Calculated properties

r2SCAN+rVV10 predicts that orthorhombic C18H10FeN6Ni [Pnnm, No. 58] has an electron effective mass of 2.20 electron masses.

r2SCAN+U gives orthorhombic MnVF4 [Cmmm, No. 65] an electron effective mass of 0.56 electron masses.

r2SCAN+rVV10 predicts that monoclinic C7H6AgN5 [P2_1/c, No. 14] has an electron effective mass of 1.60 electron masses.

r²SCAN gives SnTc(PO4)2 [C2/m] an electron effective mass of 5.10 electron masses.

r2SCAN+rVV10 gives monoclinic Ba2SrSnSe4 [P2/m, No. 10] an electron effective mass of 0.47 electron masses.

r²SCAN gives Ce3AlS6 [Cmc21] an electron effective mass of 12.00 electron masses.

r²SCAN gives Sr5Si2N6 [C2/m] an electron effective mass of 0.47 electron masses.

r2SCAN+U gives orthorhombic thulium manganite (TmMnO3) [Pnma, No. 62] an electron effective mass of 1.60 electron masses.

r2SCAN+U predicts that monoclinic vanadium(IV) oxyfluoride (VOF2) [P2_1/c, No. 14] has an electron effective mass of 2.20 electron masses.

r²SCAN gives monoclinic Tl2Cd3F8 [C2/m, No. 12] an electron effective mass of 0.59 electron masses.

r²SCAN gives rhombohedral ZnSn(SO4)2 [R-3, No. 148] an electron effective mass of 1.10 electron masses.

r2SCAN+rVV10 gives monoclinic Rb3La2NpS6 [C2/m, No. 12] an electron effective mass of 0.65 electron masses.

r2SCAN+U+rVV10 gives trigonal K3PbMn2Cl9 [P-3m1, No. 164] an electron effective mass of 1.60 electron masses.

r2SCAN+U gives triclinic Na3UCl7 [P1, No. 1] an electron effective mass of 39.00 electron masses.

r2SCAN+rVV10 predicts that monoclinic In2SnBr2Cl2 [C2/m, No. 12] has an electron effective mass of 0.55 electron masses.

r2SCAN+rVV10 gives monoclinic C12H15NO5 [P2_1, No. 4] an electron effective mass of 11.00 electron masses.